When a (110)-oriented Al12Os surface in Im-3, #204 is calculated with r2SCAN meta-GGA, the work function is 4.18 eV.